When a neutral vacancy on the Rh sublattice (V_Rh) (11-fold site) in SrRh6Sn3As [P-6m2, #187] (33-site supercell) is calculated with r2SCAN, the DOS near EF (about ±0.4 eV) is 0.431 states/eV per atom.